Calculated properties

| Crystal | Theory | Valence offset (film less substrate) [eV] | Conduction offset (film less substrate) [eV] |
|---|---|---|---|
| Si(100) (Fd-3m) grown on BiOBr(001) (P4/nmm), fit 2 | r2SCAN+rVV10 with HSE06 band edges | 2.53 | 0.849 |
| Na4OI2(001) (I4/mmm) grown on Si(111) (Fd-3m) | r2SCAN+rVV10 with HSE06 band edges | -1.49 | 1.12 |